DFT results

Mo(110), with half a layer of O in threefold hollows (2×1), surface O atom (bonded to 3 Mo, and to W of the adsorbate; 0.1 Å above the adsorbate-free surface's top heavy atom; one of 2 alike) beside the adsorbed product of the step WF6 → WF5* + F*, coverage 0.89 per nm² / r2SCAN+rVV10 (remark: the product may have lower forms) / smallest bond length d(O–Mo): 2.10 angstrom / length of the longest oxygen–molybdenum bond: 2.14 angstrom / distance from surface O to the bonded W atom of the adsorbate: 2.05 angstrom